Simulation summary

| Crystal | Case | Method | Remark | Result |
|---|---|---|---|---|
| the gas-phase reaction Fe(acnac)2 → Fe(acnac) + acnac | acnac: 4-methylamino-3-penten-2-onato | ωB97M-V//PBE0-D3(BJ) | not checked against measurements; a ground state's spin is unsure | bond dissociation enthalpy, ΔH_298 448.0 kJ/mol; free energy change ΔG for the reaction at 298 K, 1 bar 386 kJ/mol; free energy change ΔG for the reaction at 500 K, 1 bar 344 kJ/mol; free energy change ΔG for the reaction at 700 K, 1 bar 302 kJ/mol |
| gaseous RuF2(CO) | name: carbonyldifluororuthenium | r2SCAN-D4//ωB97X-D3(BJ) | not checked against measurements | vertical IP 9.65 eV; AIE 9.33 eV; vertical electron affinity 2.49 eV; adiabatic electron affinity (AEA) 2.75 eV; anion vertical detachment energy 2.88 eV |